First-principles data

We ran r²SCAN+rVV10 on In2S5 (C2/c) and found that its volume is 23.9 Å³/atom.
When CaPd2Ag (P4/mmm) is calculated with r²SCAN, the colour CIELAB (L*) is 75, the colour CIELAB (a*) is 4, the colour CIELAB (b*) is 4 and the colour CIELAB (C*) is 5.
When Sc4ZnIn3 (P4/mmm) is calculated with r²SCAN, the width of hyperbolic range is 0.00 eV and the mean interband ε2 from 800 to 2500 nm is 32.
We ran r²SCAN on Mg4Pd3Sn8 (P-4m2) and found that its volume is 22.8 Å³/atom.
We ran r²SCAN on EuNi2Ga3 (Cmcm) and found that its bulk modulus is 100 GPa.
When Li2Ni(PO4)2 (Cm) is calculated with r²SCAN+U, the formation energy is -2.04 eV/atom.
We ran r²SCAN on Cu5Sn (C2/m) and found that its width of hyperbolic range is 0.00 eV and its mean interband ε2 from 800 to 2500 nm is 22.
When Y2Sc3Sb2 (C2/m) is calculated with r²SCAN+rVV10, the bulk modulus is 70 GPa.
When Ti2VTe4 (C2/m) is calculated with r²SCAN+rVV10, the bulk over shear modulus is 1.49, the longitudinal sound speed is 4.12 km/s, the transverse sound speed is 2.45 km/s, the mean sound speed is 2.72 km/s, the Debye temperature is 278 K and the minimum lattice thermal conductivity is 0.60 W/(m K).
When La2CoAgZn (P4/mmm) is calculated with r²SCAN, the formation energy is -0.14 eV/atom.
When CuC2S2O6F6 (P-1) is calculated with r²SCAN+rVV10, the electron mass within layers is 31 m_e, the electron density of states mass is 19 m_e, the effective density of conduction states at 300 K is 2.1e+21 per cm³, the distance to the next conduction band of its spin is 4.81 eV, the hole mass is 8.7 m_e and the hole mass within layers is 5.8 m_e.
When Sr2MgRuO6 (R-3) is calculated with r²SCAN, the log moment slope with log volume is 0.07 and the hydrostatic bulk modulus is 143 GPa.
When Na2NiV2O4F6·2H2O (P21/c) is calculated with r²SCAN+U, the electrons per atom (filled shells, H 1s) is 0.3, the band centre from the valence band top (filled shells, H 1s) is -7.22 eV, the electrons per atom (filled shells, F 2p) is 5.6 and the band centre from the valence band top (filled shells, F 2p) is -3.46 eV.
When triclinic CuWO4 is calculated with r²SCAN, the elastic constant (C11) is 191 GPa, the elastic constant (C12) is 108 GPa, the elastic constant (C13) is 106 GPa, the elastic constant (C22) is 290 GPa, the elastic constant (C23) is 113 GPa and the elastic constant (C33) is 196 GPa.
We ran r²SCAN+U on TlBa2PuF8 (I-4m2) and found that its mean Bader basin volume (Tl) is 28.0 Å³, its mean Bader basin volume (Ba) is 24.3 Å³, its mean Bader basin volume (Pu) is 18.4 Å³ and its mean Bader basin volume (F) is 15.6 Å³.
When LaY2Cu2Al7 (R-3m) is calculated with r²SCAN, the colour CIELAB (L*) is 82, the colour CIELAB (a*) is -1, the colour CIELAB (b*) is 1 and the colour CIELAB (C*) is 1.